According to SG4, SrBi2S4 in R3m (remark: doubtful: it includes the strain energy of another functional's geometry) has a formation energy of -0.63 eV/atom.

According to GFN1-xTB (tight binding), zinc-blende Si0.5Ge0.5 in No. 216 has a bulk modulus of 76 GPa.

At the PBEsol+U level, CaWO4 in No. 166 (at the lattice parameters of CaUO4) shows a calculated smallest direct gap of 2.101 eV.

At the rVV10 level, C4Se6 in No. 14 shows a hole mass (harmonic mean over directions) of 1.194 m_e.

At the HSE level, MoIrAu in No. 11 shows a formation energy of 0.08 eV/atom.

At the GGA-PBE level, Mg2BeCo5B2 in P4/mbm shows a volume of 10.1 Å³/atom.

At the MACE-MPA-0 (machine-learned potential) level, TaPt3 in No. 139 shows a lowest optical phonon at the zone centre (negative if imaginary) of 77.47 cm⁻¹.

According to r²SCAN, Tl2NbO3F in No. 107 (uniaxially strained by -1.5% along [100]) has an energy relative to the unstrained cell of 1.884 meV/atom and a uniaxial stress, positive in tension of -2.232 GPa.

At the HSE level, YAlCO in R-3m (-2.4% uniaxial strain along [11-20]) shows a calculated band gap of 1.11 eV.

According to r²SCAN, MgPbSnTe3 in No. 156 (uniaxially strained by -3% along [0001]) has a calculated band gap of 0.39 eV.

According to GGA-PBEsol, Tl2VSCl5 in No. 107 (+3% biaxial strain parallel to (001)) has a calculated smallest direct gap of 0.596 eV.

At the r2SCAN+D3(BJ) level, Ga5Al3Se5S3 in No. 156 (under 1.5 GPa) shows a lattice constant a of 3.653 Å, a lattice constant c of 31.07 Å, a density of 4.257 g/cm³, a mean distance to the nearest neighbour of 2.388 Å, a shortest distance from Al to its first shell of neighbours of 2.323 Å and a longest distance from Al to its first shell of neighbours of 2.556 Å.

At the r²SCAN level, Y2CoNi4Si3 in No. 115 (under 4 GPa) shows a magnetic moment of 0.24 μB/atom.

At the GGA-PBEsol level, TiMo6Cr in Cmmm shows a density of states within about 0.2 eV of the Fermi level of 0.496 states/eV per atom, a shear modulus (Hill average) of 111.4 GPa, a Young's modulus (Hill average) of 292.0 GPa, a Poisson's ratio (Hill average) of 0.311, a longitudinal speed of sound in a polycrystal of 6.541 km/s and a transverse speed of sound in a polycrystal of 3.427 km/s.

At the BEEF-vdW level, Ti2SnSe6 in No. 12 shows a volume of 26.8 Å³/atom.

At the PBEsol+DMFT level, Fe3Au8 in No. 12 shows a calculated band gap of 0.00 eV.